Computed values

According to r²SCAN+rVV10, V3S2 (space group I4/mmm) has a density of states within about 0.2 eV of the Fermi energy of 0.667 states/eV per atom.
According to HISS, the (100) face of Ti4Mo (space group P2_1/m) (slab thickness = 8.9 Å) has a density of states within about 0.2 eV of the Fermi energy of 0.733 states/eV per atom.